Calculated properties

When MnCo2PdN (space group P4/mmm) is calculated with DFT (r2SCAN), the heat of formation is -0.23 eV atom⁻¹.

We ran r²SCAN+D4 on SbBr₃Cl₂ (space group No. 194) and found that its density ρ is 3.40 g/cm3 and its decomposition energy (negative if stable) is 31 meV per atom.

When TlCuHg₂O₄ (space group No. 87) is calculated with rev-vdW-DF2, the heat of formation is -0.42 eV atom⁻¹.

We ran r²SCAN+rVV10 on BaReO3Cl3 (space group P21) and found that its decomposition energy (negative if stable) is 24 meV per atom.

We ran r²SCAN+rVV10 on RbKPdSe₆ (space group No. 84) and found that its density ρ is 4.61 g/cm3 and its cohesive energy is 3.10 eV atom⁻¹.

When IrSBr (space group P-3) is calculated with r²SCAN+rVV10, the magnetic moment is 0.00 Bohr magnetons per atom.

When MoCr2C2 (space group Cmcm) is calculated with DFT (r2SCAN), the volume per atom is 10.3 Å³/atom.

We ran r²SCANh on Cs₂PbMnF₆ (space group No. 225) and found that its maximum local magnetic moment is 4.26 Bohr magnetons and its spontaneous magnetization is 0.00 T.

When Hf₃SnN (space group No. 63) is calculated with DFT (r2SCAN), the heat of formation is -1.03 eV atom⁻¹.

We ran DFT (PBE) on GaTeI (space group No. 58) and found that its density ρ is 3.97 g/cm3, its decomposition energy (negative if stable) is -25 meV per atom and its cohesive energy is 2.55 eV atom⁻¹. In experiments on GaTeI (phase not stated), the density is 4.75 g/cm³.

We ran r²SCAN+rVV10 on K2Co2Te2Cl (space group Cmmm) and found that its volume per atom is 25.4 Å³/atom.

When Pb2VF6 (space group Fm-3m) is calculated with DFT (r2SCAN), the volume per atom is 14.0 Å³/atom.